Calculated properties

1. free-standing Hf0.5Zr0.5O2 slab (parent phase: polar orthorhombic Pca21, orientation: (101), cation layers: 8), c as the polar axis, Hf layers alternating with Zr layers, each surface carrying 3 adsorbed NH3 per 37 Å²: r²SCAN+rVV10 (remark: not checked against measurements; it may have no barrier to the lower form; only metastable) interlayer spacing between cation layers 1 and 2 (numbered from the positively polarized surface) 1.522 Å, interlayer spacing between cation layers 2 and 3 (numbered from the positively polarized surface) 1.932 Å, interlayer spacing between cation layers 3 and 4 (numbered from the positively polarized surface) 1.799 Å, interlayer spacing between cation layers 4 and 5 (numbered from the positively polarized surface) 1.837 Å, interlayer spacing between cation layers 5 and 6 (numbered from the positively polarized surface) 1.852 Å, interlayer spacing between cation layers 6 and 7 (numbered from the positively polarized surface) 1.900 Å